First-principles data

Al$_{2}$GeTe (I$\bar{4}$2d, tetragonal), (102) facet by DFT (r2SCAN) -> surface formation energy 0.72 J/m^2
Cu$_{5}$SrP$_{2}$ (Immm, orthorhombic) by r²SCAN with the coupling to phonons -> Sommerfeld coefficient γ (r2SCAN, SOC-corrected where applicable) 7.31 mJ/(mol K²)
La$_{3}$Sb$_{2}$Te (Immm, orthorhombic) by DFT (PBEsol) -> shear elastic modulus 32 GPa, elastic modulus (E) 80 GPa
W3Al (Pm-3n) by DFT (r2SCAN) -> cell volume per atom 15.4 Å³ per atom
CdAg$_{2}$GeTe$_{3}$Se (Cm, monoclinic) by HSE06 with spin-orbit coupling where it matters, averaged at 300 K, over all directions -> average effective mass of holes with the HSE06 hybrid functional 0.36 mₑ
spinel Rh$_{2}$MgO$_{4}$ by hybrid DFT (HSE06) -> theoretical smallest direct gap 3.14 eV, calculated density 6.34 g cm⁻³, energy above the lowest-energy combination of other phases -64 meV per atom
Zr6O2N (Pnnm) by DFT (r2SCAN) -> B$_{0}$ 168 GPa
LuMoO4 (P-1) by r²SCAN+rVV10 (remark: without LO-TO splitting) -> highest-frequency Γ mode without LO–TO splitting 835 1/cm
NbI$_{3}$Cl (C2/m, monoclinic), (111) facet by r²SCAN+rVV10 -> surface formation energy 0.15 J/m^2
ZrLu$_{2}$O$_{5}$ (Cmcm, orthorhombic) by Boltzmann equation in r²SCAN -> off-diagonal fraction κ$_{OD}$/κ$_{L}$ at 300 K (BTE, r2SCAN) 2.36 %, lattice thermal conductivity anisotropy κ$_{max}$/κ$_{min}$ at 300 K (r2SCAN) 1.6, lattice thermal conductivity along the least conductive direction at 300 K (r2SCAN) 8.69 W m-1 K-1, r2SCAN average phonon linewidth-to-frequency ratio at 300 K 1.7 %, lattice thermal conductivity (κ$_{xx}$ + κ$_{yy}$ + κ$_{zz}$)/3 at 300 K (r2SCAN, BTE) 11.79 W m-1 K-1
IrAg$_{2}$O$_{4}$ (C2/m, monoclinic) by DFT (r2SCAN) -> cell volume per atom 12.7 Å³ per atom
Er$_{2}$SrO$_{4}$ (Pnma, orthorhombic) by hybrid DFT (HSE06) (remark: 4f levels left out) -> theoretical VBM–CBM gap 5.33 eV
ordered MgSe$_{0.8}$S$_{0.2}$ (Cmc2$_{1}$, orthorhombic) by HSEsol -> cell volume per atom 25.1 Å³ per atom
Ba3Ru2O9 (C2/c), gap: HSE06, wavelength: 589, thickness: 30 by r²SCAN+U -> theoretical Kane energy E$_{P}$ of the lowest direct interband transition 0.00 eV
ordered PdIn$_{0.5}$Ga$_{0.5}$ (P6$_{3}$/mmc, hexagonal), (21$\bar{3}$0) facet by DFT (r2SCAN) -> surface formation energy 1.29 J/m^2
Er2CuCd (P4/mmm) by DFT (r2SCAN) -> B$_{0}$ 71 GPa
FeMgBr$_{4}$ (P$\bar{1}$, triclinic), temperature: 300 by Boltzmann equation in r²SCAN+U+rVV10 (remark: without scattering by spins) -> average lattice thermal conductivity at 300 K (r2SCAN+U) 2.67 W m-1 K-1, r2SCAN+U BTE phonon thermal conductivity κ$_{ph}$ in the direction of poorest heat conduction at 300 K 0.67 W m-1 K-1, lattice thermal conductivity anisotropy κ$_{max}$/κ$_{min}$ at 300 K (r2SCAN+U, BTE) 5.86
Ba2ZnS3 (Pnma) by DFT (r2SCAN) -> energy above the lowest-energy combination of other phases -13 meV per atom
stannite SnCdCu$_{2}$Se$_{4}$ (I$\bar{4}$2m, tetragonal) by DFT (r2SCAN) -> shear elastic modulus 22 GPa, elastic modulus (E) 59 GPa
BeCdS$_{2}$ (Pna2$_{1}$, orthorhombic) by hybrid DFT (HSE06) -> theoretical VBM–CBM gap 3.64 eV
In$_{5}$CdY$_{6}$ (Immm, orthorhombic) by DFT (r2SCAN) -> shear elastic modulus 28 GPa, elastic modulus (E) 72 GPa
Sn$_{5}$AuAs$_{4}$ (I4/mmm, tetragonal) by DFT (r2SCAN) -> calculated density 7.65 g cm⁻³, energy above the lowest-energy combination of other phases 34 meV per atom, cohesive energy (E$_{coh}$) 3.15 eV/atom, DOS at the Fermi level 0.40 per eV per atom
CoZnSi$_{2}$O$_{6}$ (C2/c, monoclinic) by r²SCAN+U -> net spin moment 0.00 Bohr magnetons per atom
Ba2TiO4 (P21/c) by DFT (r2SCAN) -> formation energy per atom -3.29 eV/atom; vs measured: formation enthalpy = -538 kcal/mol (298 K)